{"compound": "AgInZrS4", "space_group": "Imma", "method": "DFT-HSE06", "electronic permittivity": 7.29, "refractive index": 2.70, "birefringence": 0.124, "reflectance below the gap": 0.211, "electronic polarisability [Å³ per formula unit]": 25.7}
{"compound": "chalcopyrite CdSiSb2", "method": "r2SCAN and r2SCAN+rVV10", "electronic permittivity": 14.6, "ionic permittivity": 1.40, "refractive index": 3.82, "birefringence": 0.048, "reflectance below the gap": 0.342, "electronic polarisability [Å³ per formula unit]": 23.4}
{"compound": "monoclinic V4O9", "space_group": "C2/m", "method": "r2SCAN+U and PBEsol+U", "electronic permittivity": 5.02, "ionic permittivity": 4.37, "refractive index": 2.24, "birefringence": 0.240, "reflectance below the gap": 0.146, "electronic polarisability [Å³ per formula unit]": 24.0}
{"compound": "monoclinic SrCuGaF6", "space_group": "C2", "method": "DFT-HSE06", "electronic permittivity": 2.16, "refractive index": 1.47, "birefringence": 0.031, "reflectance below the gap": 0.036, "electronic polarisability [Å³ per formula unit]": 8.61}